First-principles data

r2SCAN predicts that an O atom (bonded to 3 In and 1 Zn; 3.51 Å from the defect) at an O vacancy (charge +2; the missing O was bonded to 2 Ga and 1 Zn; nearest metals Zn at 2.3 Å, Ga at 2.5 Å, Ga at 2.7 Å, In at 3.3 Å and Ga at 3.8 Å) in InGaZnO4 (amorphous, low density, 5.24 g/cm³) (remark: such values missed their lab check; a learned potential made the glass; includes a lasting rearrangement of the glass) has a C_Q(¹⁷O) of 4.11 MHz and an asymmetry η_Q of the quadrupole coupling tensor of 0.55.